Zn₇S₆Se (space group No. 160) by DD-RSH-CAM -> calculated widest gap near the Fermi level 3.234 eV, calculated gap between filled and empty levels 3.234 eV
BiLa₄Te₇ (space group No. 115), neutral bismuth-on-tellurium antisite (site 4 of 5), 24-atom cell, chemical potentials of the pure elements by r2SCAN+SOC (remark: doubtful: it includes the strain energy of another functional's geometry) -> defect formation energy 1.92 eV
HfNb2Mo (space group P4/mmm) by r2SCAN+SOC -> volume 18.3 Å³/atom
In2GaAlPAs3 (space group Fmm2) by DFT-PBEsol -> hole mass (harmonic mean over directions) 0.093 m_e, energy of mixing from In3AlPAs3 and Ga3AlPAs3 in the Pmm2 structure 6.283 meV/atom
W₂VCN₂ (space group No. 187) by TASK -> density of states within about 0.4 eV of the Fermi level 0.348 states/eV per atom
AgCl (space group R3m), (11-20) surface, 4.2 Å film by HSE12 -> electron affinity 3.24 eV; vs experimental value: AgCl (Fm-3m): electron affinity = 3 eV
Ga4Al2PAs5 (space group R3) by HISS+SOC -> calculated widest gap near the Fermi level 1.931 eV, calculated gap between filled and empty levels 1.931 eV
K2NiF4-type C2S (space group No. 139), substitutional selenium impurity at the oxygen site (next to 2 Si), 1/20 substitution by DFT-HSE06 -> substitution energy 7.66 eV
SnAg₇Au₃ (space group No. 156), neutral interstitial oxygen atom, 33-atom cell, chemical potentials of the pure elements by WC (remark: doubtful: it includes the strain energy of another functional's geometry) -> defect formation energy -0.88 eV
(101)-oriented Rb₂TeAt₆ surface (space group No. 87), slab thickness = 13.5 Å by DFT-HSE06 -> calculated smallest direct gap 1.839 eV
Hg3STe2 (space group I-4m2), (100) surface, 8.9 Å film by TASK -> electron affinity 4.22 eV
SrRhGeSi2 (space group I4mm), neutral Sr vacancy, 25-atom cell by r2SCAN+rVV10 -> density of states within about 0.4 eV of the Fermi level 0.409 states/eV per atom